DFT results

ωB97X-D3(BJ) run on intermediate of the gas-phase protolysis PtH(CH3)(cod) + H2 → PtH2(cod) + CH4, singlet, whose only reacting bonds are the old Pt-C and the new Pt-H; cod: 1,5-cyclooctadiene finished: separation of the hydrogen and carbon atoms between which the reaction forms a bond = 2.50 Å, Mayer bond index of the H-C bond that the reaction creates = 0.00
ωB97X-D3(BJ) run on first-order saddle point on the gas-phase protolysis pathway from SiClI₂CH₃ + HI to SiClI₃ + CH₄, singlet reaction channel finished: bond-forming H···C distance = 1.26 Å, Mayer bond order between the bond-forming H and C atoms = 0.47
ωB97X-D3(BJ) run on transition state of the gas-phase protolysis Ni(EtCp)2 + HI → Ni(EtCp)I + EtCpH, triplet path; EtCpH: 1-ethylcyclopentadiene finished: bond-forming H···C distance = 1.38 Å, Mayer bond order between the bond-forming H and C atoms = 0.42
ωB97X-D3(BJ) run on first-order saddle point on the gas-phase protolysis pathway from GaH(C₂H₅)₂ + H₂ to GaH₂(C₂H₅) + C₂H₆, singlet reaction channel finished: bond-forming H···C distance = 1.51 Å, Mayer bond order between the bond-forming H and C atoms = 0.28
ωB97X-D3(BJ) run on the reactant complex of the gas-phase protolysis Pt(CH3O)(CH3)2Cp + CH3OH → Pt(CH3O)2(CH3)Cp + CH4, singlet finished: separation of the hydrogen and carbon atoms between which the reaction forms a bond = 3.12 Å, Mayer bond index of the H-C bond that the reaction creates = 0.00
ωB97X-D3(BJ) run on the product complex of the gas-phase protolysis Rh(CH2CHCH2)3 + HBr → Rh(CH2CHCH2)2Br + CH3CHCH2, singlet finished: separation of the hydrogen and carbon atoms between which the reaction forms a bond = 1.10 Å, Mayer bond index of the H-C bond that the reaction creates = 0.96
ωB97X-D3(BJ) run on product complex of the gas-phase protolysis Ir(EtCp)(CO)2 + HCl → IrCl(CO)2 + EtCpH, singlet; EtCpH: 1-ethylcyclopentadiene finished: separation of the hydrogen and carbon atoms between which the reaction forms a bond = 1.10 Å, Mayer bond index of the H-C bond that the reaction creates = 0.92
ωB97X-D3(BJ) run on transition state of the gas-phase protolysis Rh(cod)Cp + PH3 → Rh(PH2)(cod) + CpH, singlet path; cod: 1,5-cyclooctadiene finished: bond-forming H···C distance = 1.36 Å, Mayer bond order between the bond-forming H and C atoms = 0.46
ωB97X-D3(BJ) run on first-order saddle point on the gas-phase protolysis pathway from Ta(CH₃)₃Cl₂ + PH₃ to Ta(CH₃)₂(PH₂)Cl₂ + CH₄, singlet reaction channel finished: bond-forming H···C distance = 1.57 Å, Mayer bond order between the bond-forming H and C atoms = 0.26
ωB97X-D3(BJ) run on first-order saddle point on the gas-phase protolysis pathway from AlH(CH₃)I + HI to AlHI₂ + CH₄, singlet reaction channel finished: bond-forming H···C distance = 1.69 Å, Mayer bond order between the bond-forming H and C atoms = 0.17
ωB97X-D3(BJ) run on product complex of the gas-phase protolysis Pt(CH3)3Cp + CH3C(O)OH → Pt(CH3C(O)O)(CH3)2Cp + CH4, calculated as a singlet finished: separation of the hydrogen and carbon atoms between which the reaction forms a bond = 1.10 Å, Mayer bond index of the H-C bond that the reaction creates = 0.98
ωB97X-D3(BJ) run on transition state of the gas-phase protolysis Hf(N(CH3)2)3Cp + CH3OH → Hf(N(CH3)2)3(CH3O) + CpH, singlet reaction channel finished: bond-forming H···C distance = 1.34 Å, Mayer bond order between the bond-forming H and C atoms = 0.54
ωB97X-D3(BJ) run on product complex of the gas-phase protolysis NiCp2 + CH3CH2OH → Ni(CH3CH2O)Cp + CpH, triplet state finished: separation of the hydrogen and carbon atoms between which the reaction forms a bond = 1.11 Å, Mayer bond index of the H-C bond that the reaction creates = 0.91
ωB97X-D3(BJ) run on the transition state of the gas-phase protolysis MoCp2Cl2 + N2H4 → Mo(NH2NH)CpCl2 + CpH, triplet path, step 1 of 2 finished: separation of the hydrogen and carbon atoms between which the reaction forms a bond = 1.99 Å, Mayer bond index of the H-C bond that the reaction creates = 0.15
ωB97X-D3(BJ) run on transition state of the gas-phase protolysis Si(CH3)3(N(CH3)2) + CH3C(O)OH → Si(CH3)2(N(CH3)2)(OC(CH3)(O)) + CH4, singlet reaction channel finished: bond-forming H···C distance = 1.33 Å, Mayer bond order between the bond-forming H and C atoms = 0.49
ωB97X-D3(BJ) run on the transition state of the gas-phase silylation Sc(Me-amd)Cp2 + SiH4 → Sc(Me-amd)(SiH3)Cp + CpH, singlet path; Me-amd: N,N'-dimethylacetamidinate finished: bond-forming H···C distance = 1.22 Å, Mayer bond order between the bond-forming H and C atoms = 0.64
ωB97X-D3(BJ) run on first-order saddle point on the gas-phase protolysis pathway from Al(C₂H₅)₂Cl + HCl to Al(C₂H₅)Cl₂ + C₂H₆, singlet reaction channel finished: bond-forming H···C distance = 1.67 Å, Mayer bond order between the bond-forming H and C atoms = 0.16